Simulation summary

| Compound | System | Theory | Remark | Result |
|---|---|---|---|---|
| amorphous oxide with a metal composition of In:Ga:Zn = 1:4:1 | Ga atom (bonded to 4 O at 1.80 to 1.89 Å), quenched structure 5, no defects | LAK on r2SCAN geometries | such values missed their lab check; a learned potential made the glass; the sign means little, as η is near 1 | gallium-71 quadrupolar coupling C_Q 19.5 MHz |
| amorphous Ga-Zn oxide (Ga:Zn = 5:1) | Ga atom (bonded to 5 O at 1.88 to 2.02 Å) (the lower in coupling of 2 such), defect-free, quenched sample 8 | r2SCAN with semicore states | such values missed their lab check; a learned potential made the glass | gallium-71 quadrupolar coupling C_Q -17.8 MHz |
| amorphous GaZnO_x (Ga/Zn = 1/5) | Ga atom (bonded to 4 O; 3.19 Å from the defect) at an O vacancy (charge 0; the missing O was bonded to 1 Ga and 3 Zn; nearest metals Ga at 1.6 Å, Zn at 1.7 Å, Zn at 2.6 Å, Zn at 2.8 Å and Ga at 3.2 Å) | r2SCAN | such values missed their lab check; a learned potential made the glass | gallium-71 quadrupolar coupling C_Q 21.0 MHz; asymmetry parameter η of the electric field gradient tensor 0.41 |
| amorphous Ga2O3 | Ga atom (bonded to 5 O; to 4 O without the defect; 3.11 Å from the defect) at an O vacancy (charge +2; the missing O was bonded to 4 Ga; nearest metals Ga at 2.0 Å, Ga at 2.1 Å, Ga at 2.5 Å, Ga at 2.7 Å and Ga at 3.1 Å) | HSE06 on r2SCAN geometries | such values missed their lab check; a learned potential made the glass | gallium-71 quadrupolar coupling C_Q 13.4 MHz |
| amorphous InGaO_x (In/Ga = 1/2) | Ga atom (bonded to 4 O; 2.89 Å from the defect) at an O vacancy holding one H (charge -1; as H on metal; the missing O was bonded to 2 In and 1 Ga; nearest metals In at 1.6 Å, Ga at 1.8 Å, In at 2.5 Å, Ga at 3.1 Å and Ga at 3.3 Å) | r2SCAN | such values missed their lab check; a learned potential made the glass; metals trap two of the electrons, and in HSE06 such forms are almost never as stable as charge +1 | gallium-71 quadrupolar coupling C_Q -15.2 MHz; asymmetry parameter η of the electric field gradient tensor 0.26 |
| amorphous GaZnO_x (Ga/Zn = 1/1) | Ga atom (bonded to 5 O; 3.95 Å from the defect) at interstitial H (charge -1; as a hydroxyl; nearest metals Zn at 2.4 Å, Ga at 2.5 Å, Ga at 2.6 Å, Zn at 2.7 Å and Ga at 3.0 Å) | LAK on r2SCAN geometries | such values missed their lab check; a learned potential made the glass; metals trap two of the electrons; includes a lasting rearrangement of the glass | gallium-71 quadrupolar coupling C_Q -17.4 MHz |
| amorphous InGaO_x (In/Ga = 3/1) | Ga atom (bonded to 4 O; to 6 O without the defect; 2.07 Å from the defect) at an O vacancy (charge +2; the missing O was bonded to 2 In and 1 Ga; nearest metals Ga at 2.1 Å, In at 2.5 Å, In at 2.7 Å, In at 3.1 Å and In at 3.2 Å) | HSE06 on r2SCAN geometries | such values missed their lab check; a learned potential made the glass | gallium-71 quadrupolar coupling C_Q 18.2 MHz |
| amorphous oxide with a metal composition of In:Ga:Zn = 1:2:1 | Ga atom (bonded to 4 O; 3.70 Å from the defect) at an O vacancy (charge 0; the missing O was bonded to 1 In and 3 Ga; nearest metals Ga at 1.4 Å, In at 2.0 Å, Ga at 2.3 Å, Ga at 2.6 Å and Ga at 3.5 Å) | r2SCAN | such values missed their lab check; a learned potential made the glass | gallium-71 quadrupolar coupling C_Q 9.6 MHz; asymmetry parameter η of the electric field gradient tensor 0.61 |
| amorphous GaZnO_x (Ga/Zn = 2/1) | Ga atom (bonded to 4 O; 2.67 Å from the defect) at an O vacancy (charge +2; the missing O was bonded to 3 Ga; nearest metals Ga at 2.3 Å, Ga at 2.4 Å, Ga at 2.7 Å, Zn at 2.9 Å and Ga at 3.1 Å) | HSE06 on r2SCAN geometries | such values missed their lab check; a learned potential made the glass; includes a lasting rearrangement of the glass | gallium-71 quadrupolar coupling C_Q -21.4 MHz |
| amorphous InGaO_x (In/Ga = 1/5) | Ga atom (bonded to 4 O; 3.29 Å from the defect) at interstitial H (charge -1; as H on metal; nearest metals Ga at 1.6 Å, Ga at 2.3 Å, Ga at 2.4 Å, Ga at 2.8 Å and Ga at 3.0 Å) | r2SCAN | such values missed their lab check; a learned potential made the glass; usually not the lowest form at this charge | gallium-71 quadrupolar coupling C_Q 24.7 MHz; asymmetry parameter η of the electric field gradient tensor 0.73 |
| amorphous oxide with a metal composition of In:Ga:Zn = 5:1:6 | Ga atom (bonded to 4 O; 2.79 Å from the defect) at interstitial H (charge -1; as a hydroxyl; nearest metals Zn at 2.6 Å, In at 2.7 Å, Ga at 2.8 Å, Zn at 2.8 Å and In at 2.8 Å) | LAK on r2SCAN geometries | such values missed their lab check; a learned potential made the glass; it may ionize in a larger cell; metals trap two of the electrons, and in HSE06 such forms are almost never as stable as charge +1 | gallium-71 quadrupolar coupling C_Q -5.6 MHz |
| amorphous oxide with a metal composition of In:Ga:Zn = 2:3:1 | Ga atom (bonded to 4 O; 3.95 Å from the defect) at an O vacancy holding one H (charge +1; as H on metal; the missing O was bonded to 2 Ga and 1 Zn; nearest metals Ga at 1.7 Å, Zn at 2.2 Å, Ga at 2.2 Å, Zn at 2.8 Å and Ga at 3.2 Å) | LAK on r2SCAN geometries | such values missed their lab check; a learned potential made the glass; includes a lasting rearrangement of the glass | gallium-71 quadrupolar coupling C_Q 13.3 MHz |
| amorphous In-Ga-Zn oxide (In:Ga:Zn = 1:3:2) | Ga atom (bonded to 4 O at 1.81 to 1.88 Å) (the 3rd highest in coupling of 3 such), defect-free, quenched sample 6 | LAK on r2SCAN geometries | such values missed their lab check; a learned potential made the glass | gallium-71 quadrupolar coupling C_Q 11.4 MHz |
| amorphous oxide with a metal composition of In:Ga:Zn = 1:3:6 | Ga atom (bonded to 4 O; 2.65 Å from the defect) at interstitial H (charge -1; as a hydroxyl; nearest metals Zn at 2.4 Å, Ga at 2.4 Å, Zn at 2.5 Å, Zn at 2.6 Å and Ga at 2.6 Å) | LAK on r2SCAN geometries | such values missed their lab check; a learned potential made the glass; metals trap two of the electrons, and in HSE06 such forms are almost never as stable as charge +1; includes a lasting rearrangement of the glass | gallium-71 quadrupolar coupling C_Q 16.9 MHz |
| amorphous oxide with a metal composition of In:Ga:Zn = 10:1:1 | Ga atom (neighbours O at 1.85, 1.85, 2.03 and 2.13 Å; H at 1.64 Å; nearest metal In at 3.03 Å; 1.64 Å from the defect) at an O vacancy holding one H (charge +1; as H on metal; the missing O was bonded to 3 In and 1 Ga; nearest metals Ga at 1.8 Å, In at 2.2 Å, In at 2.5 Å, In at 2.8 Å and In at 3.6 Å) | LAK on r2SCAN geometries | such values missed their lab check; a learned potential made the glass; the structure isn't a minimum in HSE06 | gallium-71 quadrupolar coupling C_Q 17.4 MHz; asymmetry parameter η of the electric field gradient tensor 0.45 |
| low-density a-InGaZnO4 (ρ = 5.53 g/cm³) | Ga atom (bonded to 4 O; 3.66 Å from the defect) (the higher in coupling of 2 such) at an O vacancy with one H 4.3 Å away (charge +1; as H on metal; the missing O was bonded to 3 Ga and 1 Zn; the metals nearest to the vacant site are Ga at 2.1 Å, Zn at 2.2 Å, Ga at 2.4 Å, Ga at 2.5 Å and Ga at 3.1 Å) | HSE06 on r2SCAN geometries | such values missed their lab check; a learned potential made the glass; the structure isn't a minimum in HSE06 | gallium-71 quadrupolar coupling C_Q -17.7 MHz |